DFT results

bare TiN(100) surface, reaction [C4H9S]* + GaMe3 → Me* + [C4H9S]GaMe2 (GaMe3 = trimethylgallium) at a full inhibitor layer of butanethiol (bound by BuSH → C4H9S* + ½ H2; 5.6 per nm²), surface cell area 1.78 nm², p = 10 Pa; transition-state theory on optB88-vdW//r2SCAN+rVV10 (remark: not checked against measurements; from a constrained structure, not a true saddle; the products lie above the transition state; the reference layer relaxed to a lower form; the top may be a constrained point on the way into the layer; with estimated vibrations); log10 of the reactive sticking probability at 250 °C: -22.0